Compound, Space group, Theory, per-atom electron population of the occupied Rb(4p) states, Barycentre of the filled part of the Rb 4p band referenced to the valence band edge Ev [eV], per-atom electron population of the occupied Fe(3d) states, Barycentre of the filled part of the Fe 3d band referenced to the valence band edge Ev [eV], per-atom electron population of the occupied F(2p) states, Barycentre of the filled part of the F 2p band referenced to the valence band edge Ev [eV]
cubic Rb3FeF6, No. 225, r2SCAN+U, 6.0, -8.18, 5.5, -4.87, 5.8, -1.93